First-principles data

HSE06 on r2SCAN geometries predicts that an O atom (bonded to 1 In, 1 Ga and 1 Zn; 3.53 Å from the defect) at an O vacancy with one H 2.7 Å away (charge -1; as H on metal; the missing O was bonded to 1 In and 3 Zn; the metals nearest to the vacant site are In at 1.4 Å, Zn at 2.2 Å, Zn at 2.4 Å, Zn at 3.0 Å and In at 3.2 Å) in glassy InGaZnO<sub>4</sub> (remark: such values missed their lab check; a learned potential made the glass; metals trap two of the electrons, and in HSE06 such forms are almost never as stable as charge +1; includes a lasting rearrangement of the glass) has a ¹⁷O quadrupolar coupling constant C_Q of 4.20 MHz.